{"compound": "CdHgSSe", "space_group": "Pm", "system": "Au substituting for Cd (site 1 of 2), 1 in 8", "method": "DFT (PBEsol)", "remark": "doubtful: it includes the strain energy of another functional's geometry", "ΔE_sub [eV]": 2.12}
{"compound": "Ti2VAu", "space_group": "P42/mmc", "system": "W substituting for Ti, 1 in 16", "method": "PET-OMat-S (machine-learned potential)", "ΔE_sub [eV]": 0.81}
{"compound": "GaB2P3", "space_group": "Cm", "system": "arsenic atom occupying a phosphorus lattice site (As_P) (site 2 of 6), 1 in 12", "method": "PET-MAD-S 1.6 (machine-learned potential)", "ΔE_sub [eV]": 0.58}
{"compound": "Hf2Pt2S3Se5", "space_group": "P3m1", "system": "Zr substituting for Hf (site 2 of 2), 1 in 8", "method": "HSE06+D3(BJ)", "ΔE_sub [eV]": 0.00}
{"compound": "FrZnAs", "space_group": "P-6m2", "system": "gallium atom occupying a zinc lattice site (Ga_Zn), 1 in 12", "method": "r²SCAN+rVV10", "ΔE_sub [eV]": 0.67}
{"compound": "hexagonal Sb2Te", "space_group": "P-3m1", "system": "tin atom occupying an antimony lattice site (Sn_Sb) (site 1 of 3), 1 in 24", "method": "DFT-LDA", "remark": "doubtful: it includes the strain energy of another functional's geometry", "ΔE_sub [eV]": 0.14}
{"compound": "In3Ga3PAs5", "space_group": "Cm", "system": "zinc atom occupying a gallium lattice site (Zn_Ga) (site 2 of 3), 1 in 9", "method": "SevenNet-0 (machine-learned potential)", "ΔE_sub [eV]": 0.17}
{"compound": "Sc5Si2Sb", "space_group": "Fmmm", "system": "tantalum atom occupying a scandium lattice site (Ta_Sc) (4-fold site), 1 in 20", "method": "OFR2", "remark": "doubtful: it includes the strain energy of another functional's geometry", "ΔE_sub [eV]": 0.56}
{"compound": "Pb7SnS8", "space_group": "I4/mmm", "system": "silver atom occupying a lead lattice site (Ag_Pb) (site 1 of 2), 1 in 14", "method": "DFT-LDA", "remark": "doubtful: it includes the strain energy of another functional's geometry", "ΔE_sub [eV]": 1.34}
{"compound": "Y4HfN5", "space_group": "I4/m", "system": "boron atom occupying a nitrogen lattice site (B_N) (next to 2 Hf and 4 Y), 1 in 15", "method": "HSE06 hybrid DFT", "ΔE_sub [eV]": 3.83}
{"compound": "MgCoCrS4", "space_group": "Imma", "system": "phosphorus atom occupying a sulfur lattice site (P_S) (next to 2 Co, 1 Cr and 1 Mg), 1 in 16", "method": "SevenNet-l3i5 (machine-learned potential)", "ΔE_sub [eV]": 0.84}
{"compound": "Cd2SeTe", "space_group": "P3m1", "system": "chlorine atom occupying a tellurium lattice site (Cl_Te), 1 in 9", "method": "r²SCAN+rVV10", "ΔE_sub [eV]": -0.02}
{"compound": "BaCu6SeTe6", "space_group": "P2", "system": "I substituting for Te (site 2 of 4), 1 in 12", "method": "r²SCAN+SOC", "remark": "doubtful: it includes the strain energy of another functional's geometry", "ΔE_sub [eV]": -0.32}
{"compound": "Ta2Co", "space_group": "I4/mcm", "system": "germanium atom occupying a tantalum lattice site (Ge_Ta), 1 in 16", "method": "DFT (PBEsol)", "ΔE_sub [eV]": 0.37}
{"compound": "Pt4SSe6Te", "space_group": "P1", "system": "antimony atom occupying a sulfur lattice site (Sb_S), 1 in 4", "method": "SOGGA", "remark": "doubtful: it includes the strain energy of another functional's geometry", "ΔE_sub [eV]": -0.02}
{"compound": "ScIn3Ga4N8", "space_group": "Pm", "system": "As substituting for N (site 8 of 8), 1 in 16", "method": "MS-B86bl", "remark": "doubtful: it includes the strain energy of another functional's geometry", "ΔE_sub [eV]": 0.88}